Formula, Case, Functional, Remark, Isotropic ⁶⁹Ga hyperfine coupling a [MHz], Axial ⁶⁹Ga hyperfine coupling b (A∥ = a + 2b) [MHz]
GaN, "interstitial platinum atom, charge +3, spin 1/2, about C1 symmetry, nucleus: Ga with 4 N at 1.82 to 2.08 Å and 1 Pt at 2.40 Å, 2.4 Å from the atom with the most spin", HSE06, this charge is never the stable one; the isotropic part lacks core polarization, -32.2, 1.31
β-Ga2O3, "titanium–silicon defect pair (Ti(Ga)–Si(Ga)), charge +1, spin 1/2, on the Ga site with 4 O at a mean 1.84 Å and the Ga site with 6 O at a mean 2.00 Å, about Cs symmetry, nucleus: Ga with 4 O at 1.83 to 1.87 Å, 3.46 Å from the atom with the most spin, mean of 2 alike", PBEsol on HSE06 geometries, "rough, as it's sensitive to the k-mesh; the isotropic part lacks core polarization", 5.10, 0.32
GaAs, "hydrogen–magnesium defect pair (H(i)–Mg(Ga)), charge -1, spin 1/2, about Cs symmetry, nucleus: Ga with 4 As at 2.46 to 2.57 Å, 4.21 Å from the atom with the most spin", DD-PBE0 on HSE06 geometries, this charge is never the stable one; not fully relaxed; the isotropic part lacks core polarization, 1282, 37.6